Simulation summary

We ran DFT-PBE on TaNb3N4 (Pm) (-0.5% uniaxial strain along [010]) and found that its atomic volume is 13.0 Å^3/atom.
We ran DFT-PBEsol on hexagonal ScCdSi (P-6m2) and found that its atomic volume is 18.2 Å^3/atom.
We ran SevenNet-l3i5 (machine-learned potential) on tetragonal Cd3BN3 (P4/mmm) (-1% strain applied along the [100] axis) and found that its atomic volume is 14.0 Å^3/atom.
When Ti3Ni3SiGe2 (P-62m) is calculated with DFT (r2SCAN), the atomic volume is 13.4 Å^3/atom.